Calculated properties

Crystal & Space group & System & Method & Density of states within about 0.2 eV of the Fermi level [states/eV per atom] \\
\hline
Ag-Cu compound Ag7Cu3 & #38 & (010) facet, 7.9 Å thick film & HSE06 & 0.223 \\
ruthenium aluminum boride (Ru3Al2B2) & #65 & (100) facet, 7.6 Å thick film & r2SCAN & 0.479 \\